Formula & System & Theory & Remark & Activation barrier relative to the adsorbed reactant [eV] & Activation barrier for the back reaction starting from separately adsorbed products [eV] \\
\hline
reaction HI* → H* + I* on Rh(111) precovered with 1.3 hfac per nm² & 1.57 nm² cell, hfac: hexafluoroacetylacetonate & RPBE//rev-vdW-DF2 & the saddle is mainly another motion than the bond's breaking & 0.18 & 1.90 \\